First-principles data

| formula | space group | theory | mean atomic volume [A^3/atom] |
|---|---|---|---|
| B$_{15}$PN$_{16}$ | C2/m | HSE06+D3 | 9 |